## (211) gold surface
DFT (r2SCAN) results
surface formation energy: 0.99 J/m^2
observed: Au (fcc, Fm-3m): mean surface energy 1.4 J/m²

## LuNiGa₄ (Cmcm)
DFT (r2SCAN) results
mean atomic volume: 16.3 A^3/atom